With PBEsol ΔSCF on r2SCAN+rVV10 geometries, we obtain for a C atom (in C10H10O3Sc; bonded to H, O and 2 C; one of 2 alike) of the adsorbed product of the step O-Sc(C5H5)2* + O3 → O-Sc(C5H5)(C5H5O3)* (earlier: ScCp3 binds at O-H and loses Cp as CpH) on (101) surface of α-cristobalite SiO2 with a single-silanol density of 4.9 nm⁻² (surface coverage 0.61 nm⁻²) (remark: its lab check passed, but had no case like this; the product may have lower forms) a C 1s BE (vs. E_vac of the adsorbate-free surface, one-point calibration to experiment) of 291.68 eV. Calculations on a C atom (bonded to 3 H and Al) of intact adsorbed AlMe2(OiPr) on bare, unpassivated (-111) surface of the monoclinic polymorph of HfO2 (surface coverage 0.76 nm⁻²) with PBEsol ΔSCF on r2SCAN+rVV10 geometries (remark: its lab check passed, but had no case like this) yield a C 1s BE (vs. E_vac of the adsorbate-free surface, one-point calibration to experiment) of 288.59 eV. With PBEsol ΔSCF on r2SCAN+rVV10 geometries, we obtain for a C atom (bonded to H and 2 C; one of 2 alike) of intact adsorbed thiophene on p(2×2) asymmetric-dimer reconstruction of clean Ge(100) (surface coverage 0.78 nm⁻²) (remark: its lab check passed, but had no case like this; less sure, as electrons probably drifted into a level that the hole pulls down) a C 1s BE (vs. E_vac of the adsorbate-free surface, one-point calibration to experiment) of 289.03 eV. With RPBE ΔSCF on r2SCAN+rVV10 geometries, we obtain for a C atom (bonded to N and 3 C; C-N 1.47 Å, C-C 1.53 Å) of intact adsorbed Mo(NtBu)2(NMe2)2 on Ru(0001) (clean surface) (surface coverage 0.63 nm⁻²) (remark: its lab check passed, but had no case like this; partly dissociated, with a bond stretched by over 18%) a C 1s binding energy (referenced to the Fermi level, calibrated to one measured line) of 285.99 eV. With RPBE ΔSCF on r2SCAN+rVV10 geometries, we obtain for a C atom (bonded to O and 2 C, and to Ir of the surface; C-O 1.44 Å, C-C 1.50 to 1.51 Å, C-surface Ir 2.18 Å; one of 2 alike) of intact adsorbed Ir(acac)3 on Ir(111) (clean surface) (surface coverage 0.63 nm⁻²) (remark: its lab check passed, but had no case like this) a C 1s binding energy (referenced to the Fermi level, calibrated to one measured line) of 285.16 eV. With PBEsol ΔSCF on r2SCAN+rVV10 geometries, we obtain for a C atom (in C2H6N; bonded to 3 H and N; one of 2 alike) of the adsorbed product of the step SiH(NMe2)3 → SiH(NMe2)2* + NMe2* on clean (100) surface of TiN (surface coverage 0.86 nm⁻²) (remark: its lab check passed, but had no case like this; the program warned about the relaxation's electronic state; the product may have lower forms; the hole is probably overscreened in this small cell) a C 1s binding energy (referenced to the Fermi level, calibrated to one measured line) of 285.88 eV. With PBEsol ΔSCF on r2SCAN+rVV10 geometries, we obtain for a C atom (bonded to 2 H, N and C; C-N 1.47 Å, C-C 1.52 Å; one of 5 alike) of intact adsorbed Hf(NEt2)4 on bare Mo(110) (coverage 0.65 per nm²) (remark: its lab check passed, but had no case like this) a C 1s binding energy (referenced to the Fermi level, calibrated to one measured line) of 285.63 eV. Calculations on a C atom (bonded to H, O and 2 C; one of 3 alike) of intact adsorbed Al(OiPr)3 on hydroxylated α-Al2O3(0001) (15.3 bridging OH/nm²) (surface coverage 0.73 nm⁻²) with r2SCAN ΔSCF on r2SCAN+rVV10 geometries (remark: its lab check passed, but had no case like this) yield a C 1s BE (vs. E_vac of the adsorbate-free surface, one-point calibration to experiment) of 290.86 eV. Calculations on a C atom (in C4H10NSi; bonded to 2 H, N and C; one of 2 alike) of reacted SiH3(NEt2) (split into C4H10NSi (on Rh) and 3 × H (on Rh)) on Rh(111) (clean surface) (surface coverage 1.01 nm⁻²) with PBEsol ΔSCF on r2SCAN+rVV10 geometries (remark: its lab check passed, but had no case like this; other products may be lower; the hole is probably overscreened in this small cell) yield a C 1s binding energy (referenced to the Fermi level, calibrated to one measured line) of 285.60 eV. With PBEsol ΔSCF on r2SCAN+rVV10 geometries, we obtain for a C atom (bonded to 3 H and C) of intact adsorbed HNEtMe on bare CoSi2(111), ending in a Si-Co-Si trilayer (coverage 0.91 per nm²) (remark: its lab check passed, but had no case like this; the hole is probably overscreened in this small cell) a C 1s binding energy (referenced to the Fermi level, calibrated to one measured line) of 285.68 eV. With r2SCAN ΔSCF on r2SCAN+rVV10 geometries, we obtain for a C atom (bonded to N and 3 C) of intact adsorbed tBuNH2 on clean (010) face of orthorhombic NiSi (Pnma, shortest axis b) (surface coverage 0.89 nm⁻²) (remark: its lab check passed, but had no case like this; the thin slab distorts; the surface is metastable, as it has a lower form; the hole is probably overscreened in this small cell) a C 1s binding energy (referenced to the Fermi level, calibrated to one measured line) of 287.03 eV. Calculations on a C atom (bonded to 3 H and C) of intact adsorbed acetic acid on bare hexagonal La2O3(0001) surface (surface coverage 0.83 nm⁻²) with r2SCAN ΔSCF on r2SCAN+rVV10 geometries (remark: its lab check passed, but had no case like this; at best metastable, as a reacted form is lower; a little less sure, as it converged slowly) yield a C 1s BE (vs. E_vac of the adsorbate-free surface, one-point calibration to experiment) of 289.32 eV. Calculations on a C atom (in CH3; bonded to 3 H, and to O of the surface) of reacted AlMe2Cl (split into CH3AlCl (on Cu and O) and CH3O (with O from the slab, with no bond to the surface)) on clean (111) surface of Cu2O (surface coverage 0.81 nm⁻²) with r2SCAN ΔSCF on r2SCAN+rVV10 geometries (remark: its lab check passed, but had no case like this; another termination may be more stable; the surface is metastable, as it has a lower form; other products may be lower; less sure, as electrons probably drifted into a level that the hole pulls down) yield a C 1s BE (vs. E_vac of the adsorbate-free surface, one-point calibration to experiment) of 291.68 eV. Calculations on a C atom (in C5HF6O2; bonded to H and 2 C) of reacted hexafluoroacetylacetone (enol) (split into C5HF6O2 (on Mg) and H (on O)) on clean (100) surface of MgO (surface coverage 0.71 nm⁻²) with PBEsol ΔSCF on r2SCAN+rVV10 geometries (remark: its lab check passed, but had no case like this; other products may be lower; less sure, as electrons probably drifted into a level that the hole pulls down) yield a C 1s BE (vs. E_vac of the adsorbate-free surface, one-point calibration to experiment) of 289.50 eV. With HSE06 ΔSCF on r2SCAN+rVV10 geometries, we obtain for a C atom (in C5H2F6O2; bonded to O and 2 C, and to Si of the surface) of reacted hexafluoroacetylacetone (enol) (inserted into a surface Si-Si bond) on Si(100)-(2×1) with two F atoms per dimer, one at each end (surface coverage 0.85 nm⁻²) (remark: its lab check passed, but had no case like this; other products may be lower) a C 1s BE (vs. E_vac of the adsorbate-free surface, one-point calibration to experiment) of 292.99 eV. Calculations on a C atom (bonded to 3 H and N; C-N 1.45 Å; one of 4 alike) of intact adsorbed Sn(NMe2)4 on Al(111) (clean surface) (surface coverage 0.91 nm⁻²) with RPBE ΔSCF on r2SCAN+rVV10 geometries (remark: its lab check passed, but had no case like this; partly dissociated, with a bond stretched by over 18%; at best metastable, as a reacted form is lower; the hole is probably overscreened in this small cell; a charge-transfer final state, so the main line may lie higher) yield a C 1s binding energy (referenced to the Fermi level, calibrated to one measured line) of 285.73 eV. With PBEsol ΔSCF on r2SCAN+rVV10 geometries, we obtain for a C atom (bonded to 3 H and Si; one of 3 alike) of intact adsorbed SiMe3Cl on β-Ga2O3 (010) surface without adsorbates (surface coverage 0.73 nm⁻²) (remark: its lab check passed, but had no case like this; the surface is metastable, as it has a lower form; at best metastable, as a reacted form is lower) a C 1s BE (vs. E_vac of the adsorbate-free surface, one-point calibration to experiment) of 290.83 eV. With PBEsol ΔSCF on r2SCAN+rVV10 geometries, we obtain for a C atom (bonded to H and 2 C; C-C 1.38 to 1.43 Å) of intact adsorbed Ru(EtCp)2 on bare Si0.5Ge0.5(100) in the p(2×2) buckled-dimer reconstruction (surface coverage 0.82 nm⁻²) (remark: its lab check passed, but had no case like this; one random arrangement of the alloy; partly dissociated, with a bond stretched by over 18%; less sure, as electrons probably drifted into a level that the hole pulls down) a C 1s BE (vs. E_vac of the adsorbate-free surface, one-point calibration to experiment) of 289.06 eV. With PBEsol ΔSCF on r2SCAN+rVV10 geometries, we obtain for a C atom (in C2H6N; bonded to 3 H and N, and to 2 Ti of the surface) of reacted SiMe2(NMe2)2 (split into C4H10NSi (on Ti), 2 × H (on Ti) and C2H6N (on Ti)) on Ti(0001) (clean surface) (surface coverage 0.84 nm⁻²) (remark: its lab check passed, but had no case like this; other products may be lower) a C 1s binding energy (referenced to the Fermi level, calibrated to one measured line) of 285.91 eV. Calculations on a C atom (in C12H9Co2O6; bonded to O and Co; one of 2 alike) of reacted dicobalt hexacarbonyl tert-butylacetylene (split into C12H9Co2O6 (on Pt) and H (on Pt)) on Pt(111) (clean surface) (surface coverage 0.94 nm⁻²) with RPBE ΔSCF on r2SCAN+rVV10 geometries (remark: its lab check passed, but had no case like this; other products may be lower) yield a C 1s binding energy (referenced to the Fermi level, calibrated to one measured line) of 285.81 eV. With RPBE ΔSCF on r2SCAN+rVV10 geometries, we obtain for a C atom (bonded to 2 H and O, and to Si of the surface) of intact adsorbed HCHO on clean C54-TiSi2(001) slab (surface coverage 0.64 nm⁻²) (remark: its lab check passed, but had no case like this; the thin slab distorts; the surface is metastable, as it has a lower form) a C 1s binding energy (referenced to the Fermi level, calibrated to one measured line) of 285.57 eV. Calculations on a C atom (bonded to 2 H and 2 C; one of 2 alike) of intact adsorbed 3-hexyne on Cu(111) (clean surface) (surface coverage 0.67 nm⁻²) with RPBE ΔSCF on r2SCAN+rVV10 geometries (remark: its lab check passed, but had no case like this) yield a C 1s binding energy (referenced to the Fermi level, calibrated to one measured line) of 284.66 eV. Calculations on a C atom (in C6H14N; bonded to 3 H and C; one of 4 alike) of the adsorbed product of the step SiH3(NiPr2) → SiH3* + NiPr2* on bare Co(0001) (coverage 1.19 per nm²) with RPBE ΔSCF on r2SCAN+rVV10 geometries (remark: its lab check passed, but had no case like this; the product may have lower forms) yield a C 1s binding energy (referenced to the Fermi level, calibrated to one measured line) of 284.48 eV. With HSE06 ΔSCF on r2SCAN+rVV10 geometries, we obtain for a C atom (bonded to H, 2 C and Mg; one of 4 alike) of intact adsorbed MgCp2 on clean (10-10) surface of GaN (surface coverage 1.01 nm⁻²) (remark: its lab check passed, but had no case like this; partly dissociated, with a bond stretched by over 18%) a C 1s BE (vs. E_vac of the adsorbate-free surface, one-point calibration to experiment) of 289.73 eV.